Calculations on the yttrium aluminum silicide Y₃Al₄Si₂ (P6̄2m, hexagonal) with r2SCAN meta-GGA yield an average Bader volume of Y of 16.1 Å^3, an average Bader volume of Al of 17.5 Å^3 and an average Bader volume of Si of 30.1 Å^3. Calculations on the barium platinum sulfide BaPt₂S₄ (P2₁/m, monoclinic) with r2SCAN meta-GGA yield an average Bader volume of Ba of 26.9 Å^3, an average Bader volume of Pt of 21.6 Å^3 and an average Bader volume of S of 22.1 Å^3.